Calculated properties

amorphous InGaZnO₄ with a low mass density of 4.75 g cm⁻³, In atom (neighbours O at 2.04, 2.06, 2.10 and 2.10 Å; nearest metal Zn at 3.03 Å; 4.46 Å from the defect) at an O vacancy (charge +1; the missing O was bonded to 2 In and 1 Ga; nearest metals In at 1.6 Å, Ga at 1.9 Å, Zn at 2.5 Å, In at 2.8 Å and Ga at 3.0 Å)
functional: r2SCAN meta-GGA
remark: a learned potential made the glass; this form is never the stable one in HSE06
Ns↑ − Ns↓ in the atom's PAW sphere: 0.003 electrons
atomic p spin population (PAW sphere): 0.003 electrons
d component of the site-projected spin magnetisation (PAW sphere): 0.001 electrons